Computed values

| Crystal | Symmetry | Case | Method | Result |
|---|---|---|---|---|
| Ta3C | C2/m | partner: MgO(001), face: (1 0 0) | r²SCAN | adhesion energy per unit area on MgO(001) from r2SCAN DFT 1.58 J/m^2 |
| ScTi3V4W4B8C4 | Amm2 | partner: MgO(001) | r²SCAN | adhesion energy per unit area on MgO(001) from r2SCAN DFT 2.43 J/m^2 |
| Ta3N | Fddd | partner: MgO(001) | r²SCAN | adhesion energy per unit area on MgO(001) from r2SCAN DFT 0.87 J/m^2; r2SCAN wetting ratio Wa/Wc on MgO(001) substrates 0.14 |
| V3WB2 | Amm2 | partner: MgO(001), face: (0 0 1) | r²SCAN | adhesion energy per unit area on MgO(001) from r2SCAN DFT 2.40 J/m^2; r2SCAN wetting ratio Wa/Wc on MgO(001) substrates 0.32 |
| Sc5Co2Bi | P4/mmm | partner: MgO(001) | r²SCAN | adhesion energy per unit area on MgO(001) from r2SCAN DFT 1.44 J/m^2 |
| Ta2Be | I4/mcm | partner: MgO(001) | r²SCAN | adhesion energy per unit area on MgO(001) from r2SCAN DFT 1.50 J/m^2; r2SCAN wetting ratio Wa/Wc on MgO(001) substrates 0.24 |
| CoNi3 | Pmma | partner: MgO(001) | r²SCAN | adhesion energy per unit area on MgO(001) from r2SCAN DFT 1.70 J/m^2; r2SCAN wetting ratio Wa/Wc on MgO(001) substrates 0.34 |
| TaV2WB2 | Amm2 | partner: MgO(001), face: (0 0 1) | r²SCAN | adhesion energy per unit area on MgO(001) from r2SCAN DFT 2.25 J/m^2 |
| Li2TaIr4Al | P4/mmm | partner: MgO(001) | r²SCAN | adhesion energy per unit area on MgO(001) from r2SCAN DFT 1.97 J/m^2; r2SCAN wetting ratio Wa/Wc on MgO(001) substrates 0.41 |
| Sc6GaBi | P4/mmm | partner: MgO(001) | r²SCAN | adhesion energy per unit area on MgO(001) from r2SCAN DFT 1.58 J/m^2 |
| V5AlC2 | Immm | - | r²SCAN | adhesion energy per unit area on MgO(001) from r2SCAN DFT 1.13 J/m^2 |
| Ti5B6 | Cmmm | partner: MgO(001) | r²SCAN | adhesion energy per unit area on MgO(001) from r2SCAN DFT 1.39 J/m^2; r2SCAN wetting ratio Wa/Wc on MgO(001) substrates 0.32 |
| LaRuGeF | P4/nmm | partner: MgO(001) | r²SCAN | adhesion energy per unit area on MgO(001) from r2SCAN DFT 0.82 J/m^2; r2SCAN wetting ratio Wa/Wc on MgO(001) substrates 0.50 |
| LaPtBeO | P4/nmm | partner: MgO(001) | r²SCAN | adhesion energy per unit area on MgO(001) from r2SCAN DFT 1.32 J/m^2; r2SCAN wetting ratio Wa/Wc on MgO(001) substrates 0.61 |